Task: estimate the GGA-PBE result for magnesium zinc oxide (MgZn2O3) (P6_3mc) (+1% isotropic strain within the (10-10) plane) (remark: doubtful: the differences between the cells may be largely numerical noise or rounding).
Answer: electron band mass 0.21 m0

Q: What does GGA-PBE give for Hf3ZrO8 (I-42m)?
A: The electron band mass is 0.88 m0.

Q: What does mBJ give for Cd3Zn2S3Se2 (R3m) (uniaxial strain ε = -3% along [1-100])?
A: The electron band mass is 0.22 m0.

Task: estimate the GGA-PBEsol result for LaYTaNbO8 (P2).
Answer: electron band mass 2.12 m0

Q: What does r²SCAN give for 10H-SiC (P3m1) (ε = +2% along [1-100], all other strain components zero)?
A: The electron band mass is 0.47 m0.
Measurements on unstrained SiC (α, P63mc) find an electron mass of 0.6 m_e (averaged effective mass).

Q: What does AM05 give for Ca3PCl3 (Pm-3m) (on the lattice of Ca3AsCl3)?
A: The electron band mass is 0.45 m0.

Q: What does WC give for TlAlH4 (C2/c)?
A: The electron band mass is 0.51 m0.

Q: What does LDA give for alpha-quartz GeO2 (P3221)?
A: The electron band mass is 0.39 m0.